GGA-PBEsol run on BiCaO3 (space group No. 146), at 15 GPa finished: min. optical phonon freq. at Γ (imag. as negative) = 120.2 cm-1, one-third of the trace of the high-frequency dielectric tensor = 5.345, static refractive index n(0) averaged over directions = 2.312, optical birefringence (extraordinary minus ordinary) = -0.047
rVV10 run on Bi2S3Sb2Te3 (space group No. 166) finished: min. optical phonon freq. at Γ (imag. as negative) = 18.02 cm-1